{"compound": "GeSi3O8", "space_group": "C2/m", "method": "LDA (VWN)", "calculated minimum direct band gap [eV]": 3.945}